Simulation summary

Formula	Symmetry	System	Functional	Result
ScTi2B4C	R-3m	(0001) facet	r²SCAN	surface energy 3.54 J/m²
Si4BC4P	R3m	temperature: 300, grain: 20	r2SCAN+rVV10	lattice thermal conductivity in its best direction at 300 K by the Boltzmann equation in r2SCAN 399.34 W/(m K); mean lattice thermal conductivity with one isotope of each element at 300 K by the Boltzmann equation in r2SCAN 414.94 W/(m K); share of the heat-carrying phonons' scattering that is by four-phonon collisions at 300 K by the Boltzmann equation in r2SCAN 1.3 %; free path beyond which half of the heat is carried at 300 K by the Boltzmann equation in r2SCAN 486.8 nm; lattice thermal conductivity along a at 300 K by the Boltzmann equation in r2SCAN 399.34 W/(m K); lattice thermal conductivity along b at 300 K by the Boltzmann equation in r2SCAN 399.34 W/(m K)
Sc3InO6	R3	temperature: 900, bands: hse06, carriers: electrons, doping: 19	r2SCAN's bands fitted to HSE06's (with spin-orbit coupling)	band gap of the bands used, in HSE06 with spin-orbit coupling 5.65 eV
FeB-type hafnium monoboride	-	(211) facet	r²SCAN	work function 3.58 eV